Computed values

rev-vdW-DF2 predicts that an adjacent V_Mo–H_ad pair in a free-standing 2H-MoS₂ monolayer (remark: not checked against measurements) has a binding energy (positive if they attract) (between neutral defects) of 2.19 eV. DFT-PBEsol predicts that Ca on Al's site paired with one Al vacancy in Al2Ca [Fd-3m] (remark: not checked against measurements) has a binding energy (positive if they attract) (Al vacancy and Ca on Al's site) of 0.31 eV. r2SCAN+rVV10 predicts that free-standing 2H-WSe₂ monolayer containing Mo_W beside V_Se (remark: not checked against measurements) has a binding energy (positive if they attract) (between neutral defects) of -0.03 eV. rev-vdW-DF2 predicts that an adjacent V_W–H_ad pair in a free-standing 2H-WS₂ monolayer (remark: not checked against measurements) has a binding energy (positive if they attract) (between neutral defects) of 2.24 eV. DFT-HSE06 predicts that Mo on Te's site beside a vacancy of Te in the same plane in free-standing monolayer 2H-MoTe2 (remark: the same atoms are lower as another defect; not checked against measurements) has a binding energy (positive if they attract) (between neutral defects) of 0.56 eV.